Calculations on monoclinic Ga4Al3InAs6Sb2 in Cm, No. 8 (-1.2% uniaxial strain parallel to [100]) with hybrid DFT (HSE06) yield a calculated bandgap of 0.91 eV.